Computed values

r2SCAN gives the fcc Ir(111) / 12.1 F atoms per nm² / fcc Ir(111) junction (listed from the bottom up, close-packed rows parallel, the two leads twinned) (remark: this method missed its lab check; an idealized interface) a work of separation (at the weakest cut) of 1.54 J/m².
PBEsol predicts that the hcp Ru(0001) / 3.1 O atoms per nm² / CsCl-type RuAl(110) junction (bottom-up, matched 15:8 in-plane cells, ≤ 2% lattice strain, aligned close-packed directions) (remark: the same calculation in r2SCAN missed its lab check; an idealized interface; the parted faces rebuild) has a work of separation (at the weakest cut) of 3.66 J/m².
PBEsol gives the (22-41) symmetric tilt boundary about the [1-100] axis in hexagonal close-packed Hf (remark: not checked against measurements; the work of separation may be too high; may not be converged; may depend on the cell's size) a work of separation of 3.54 J/m².
PBEsol gives the twin boundary on (22-41) in WC-type TaN (remark: not checked against measurements) a work of separation of 3.99 J/m².
PBEsol gives the Σ3 (111)[1-10] symmetric tilt grain boundary in CsCl-type NiAl (remark: not checked against measurements) a work of separation of 3.84 J/m².
PBEsol predicts that the twin boundary on (31-41) in AlB2-type TiB2 (remark: not checked against measurements) has a work of separation of 5.30 J/m².
HSE06 predicts that the Σ11 (332)[1-10] symmetric tilt grain boundary in diamond-cubic C (remark: not checked against measurements; the work of separation may be too high; may not be converged) has a work of separation of 7.45 J/m².
r2SCAN gives the Σ5 (310)[001] symmetric tilt grain boundary in diamond-cubic Si (remark: not checked against measurements) a work of separation of 2.89 J/m².